Ge2PoO6 (P-31m) / the Bethe-Salpeter equation (on r2SCAN's bands) / BSE-calculated electron–hole binding energy of the lowest-lying spin-singlet exciton 0.253 eV / first bright exciton energy above S1 0.000 meV / total oscillator strength of the first bright excitonic transition 3.77 per nm³ / oscillator strength of the first bright exciton along its strongest polarization direction 5.6 per nm³
Y2MgGe2 (P4/mbm), wavelength: 633, thickness: 10 / DFT-PBE / chroma 1 / solar absorptivity of a planar surface 50 % / luminous transmittance in daylight (10 nm film) 21 % / width of the hyperbolic energy window 0.00 eV / ΔR between polarizations at 633 nm 7 points
In2Sr (P6_3/mmc, hexagonal) / DFT-PBEsol / electrical resistivity at 300 K 32 μΩ·cm
CsSb3Te2 (P-3m1, trigonal), start: r²SCAN / G₀W₀@r2SCAN / minimum direct G0W0 band gap (r2SCAN starting point) 0.66 eV / G₀W₀/r²SCAN gap difference Eg(direct) − Eg(fundamental) 0.02 eV
RbSb3Se5 (Pnma, orthorhombic) / r2SCAN+rVV10 (remark: without LO-TO splitting) / highest optical phonon frequency at Γ 211 cm⁻¹
epsilon-FeO(OH) (Pmn21) / r2SCAN+rVV10 / volumetric mass density 4.53 g/cm³ / energy relative to competing phases 5 meV atom⁻¹ / atomization energy per atom 4.72 eV per atom [measured: FeO(OH) (goethite (α), Pnma): density = 4.3 g/cm³ (natural mineral)]
NaAuTe (P63/mmc) / r2SCAN+rVV10 / volumetric mass density 7.47 g/cm³ / energy relative to competing phases 18 meV atom⁻¹ / atomization energy per atom 3.05 eV per atom / density of states at the Fermi level 0.03 per eV per atom
KSb3O4I2 (P1) / DFT (r2SCAN) / theoretical energy band gap 2.4 eV
O4SiW (C2/m, monoclinic) / r2SCAN+U / E_form -2.5 eV per atom
cadmium germanium phosphide chalcopyrite / DFT (r2SCAN) / theoretical Kane energy at the minimum direct band gap 4.37 eV / theoretical absorption onset relative to the band gap 0.24 eV
I2Se2Y3 (R-3m, rhombohedral) / r2SCAN+rVV10, from the optical spectrum / free-carrier plasma energy 3.61 eV
TaV4Ru3 (Im-3m) / r2SCAN+rVV10 / atomic volume 14 A^3/atom
CuScOS (P4/nmm) / DFT-PBEsol (remark: without LO-TO splitting) / highest optical phonon frequency at Γ 583 cm⁻¹
GePtTh (F-43m, cubic) / DFT (r2SCAN) / atomic volume 23 A^3/atom
cesium hexafluorotitanate (P-3m1, trigonal) / hybrid DFT (HSE06) / theoretical energy band gap 7.2 eV
AgCl2Cs (I-4m2, tetragonal), temperature: 300 / PET-OMAD, anharmonic (SCPH) (on a structure that the potential relaxed and DFT didn't) / minimum static SCPH frequency in the supercell at 300 K with a machine-learning interatomic potential 20 cm⁻¹ / static-limit frequency of the lowest-lying mode that doubles the unit cell, from SCPH at 300 K with a machine-learned force field 28 cm⁻¹ / static SCPH frequency of the lowest zone-center optical mode (when polar) at 300 K using an MLIP 42 cm⁻¹ / degree of anharmonicity σ at 300 K from SCPH with a machine-learning potential 0.45 / F_vib(300 K, SCPH, MLIP) -71.8 meV atom⁻¹ / dynamical stabilization temperature (SCPH, machine-learned potential) 0.0 K
SrInGa (Pnma) / DFT (r2SCAN) / solar absorptivity of a planar surface 42 % / negative of the ratio of the real to the imaginary part of the permittivity at 300 nm 1.18 / spectral reflectance at 300 nm 66 % / luminous transmittance in daylight (10 nm film) 13 %
ullmannite-type PdSSb / DFT-PBEsol / phonon contribution to the resistivity at T = 300 K along the best-conducting axis 53.55 μΩ·cm / ρ_max/ρ_min over crystal directions 1.00 / ρph(77 K) from Ziman's resistivity formula 7.83 μΩ·cm / relative temperature coefficient of the electron-phonon resistivity, d(ln ρ)/dT, at 300 K 0.37 % per K / Drude transport lifetime τtr at T = 300 K 13.0 fs / plasma frequency (PBEsol) 2.65 eV
Ca2Ga2O5 (Ima2, orthorhombic) / DFT (r2SCAN) / total magnetic moment per atom 0.0 μB per atom
Y2CBr2 (R-3m) / DFT (r2SCAN) / electron effective mass 0.56 m_e
K2PtCl6-type thallium zirconium chloride / hybrid DFT (HSE06) / theoretical minimum direct band gap 4.71 eV
Ba2ZnP2 (Ibam) / DFT (r2SCAN) / atomic volume 29 A^3/atom
AuKS (Cmcm, orthorhombic) / DD-RSH-CAM with spin-orbit coupling / theoretical difference between the lowest direct and fundamental band gaps (E_dir − Eg) in DD-RSH-CAM 0.17 eV
H4Mg2NiTi (P4/mmm, tetragonal), wavelength: 1064, thickness: 10 / DFT-PBEsol / lowest plasma energy Ep over electric-field directions 2.82 eV / spectral reflectance at 1064 nm 72 % / negative of the ratio of the real to the imaginary part of the permittivity at 1064 nm 0.56 / lightness L* 74 / a* (redness/greenness) 6 / b* (yellowness/blueness) -4
F6NbZn (Fm-3m, cubic) / DFT (r2SCAN) / volumetric mass density 3.54 g/cm³ / energy relative to competing phases 34 meV atom⁻¹ / atomization energy per atom 4.63 eV per atom
mercury tungstate (C2/c, monoclinic) / an independent-particle absorption spectrum (r2SCAN, shifted to HSE06's gap) / birefringence at 589 nm 0.265 / index of refraction n for 589 nm light 2.24 / theoretical absorption onset relative to the band gap 0.40 eV
sodium oxalate (Fddd, orthorhombic) / hybrid DFT (HSE06) / theoretical energy band gap 6.2 eV
ThPo (Pm-3m) / r2SCAN+rVV10 / volumetric mass density 12.05 g/cm³ / energy relative to competing phases -84 meV atom⁻¹ / atomization energy per atom 5.33 eV per atom / density of states at the Fermi level 0.44 per eV per atom
KSnAs (R3m) / DFT (r2SCAN) / electron effective mass 0.31 m_e
orthorhombic CsSnBr3 (Pnma) / GLLB-SC / theoretical minimum direct gap minus fundamental gap from GLLB-SC 0.00 eV
F7In2Tl3 (P1, triclinic) / the Bethe-Salpeter equation (on r2SCAN's bands) / BSE-calculated electron–hole binding energy of the lowest-lying spin-singlet exciton 0.652 eV / first bright exciton energy above S1 0.000 meV / total oscillator strength of the first bright excitonic transition 1.00 per nm³ / oscillator strength of the first bright exciton along its strongest polarization direction 3.0 per nm³ / energy of the lowest singlet exciton relative to the lowest triplet 637.8 meV
KCN (Pmmn) / DFT (r2SCAN) / volumetric mass density 1.60 g/cm³ / energy relative to competing phases 121 meV atom⁻¹ / atomization energy per atom 4.79 eV per atom [measured: KCN (cubic, Fm-3m): density = 1.52 g/cm³]